reaction SiF3(O2CH)⁺(g) → SiF3⁺(g) + O2CH(g) by ωB97M-V//ωB97X-D3(BJ) (remark: not checked against measurements) -> ΔE_diss(0 K) 3.24 eV
the gas-phase dissociation BCl2(StBu)⁻ → BCl2⁻ + StBu by ωB97M-V//ωB97X-D3(BJ) (remark: not checked against measurements) -> ΔE_diss(0 K) 3.26 eV